Simulation summary

When a neutral Ta-on-Mo antisite defect in TaMoS₄ [P6̄m2, #187] (cell size N_atoms = 24) is calculated with optB88-vdW (remark: doubtful), the density of states within about 0.4 eV of the Fermi level is 0.454 states/eV per atom.